Calculated properties

Crystal, Symmetry, Case, Method, Lattice constant a [Å], Lattice constant c [Å], Density [g/cm³], Mean distance to the nearest neighbour [Å], Shortest distance from S to its first shell of neighbours [Å], Longest distance from S to its first shell of neighbours [Å]
CsLi3S2, #164, +2% biaxial strain in the (0001) plane, DFT-r2SCAN, 6.058, 6.081, 1.872, 2.501, 2.227, 2.227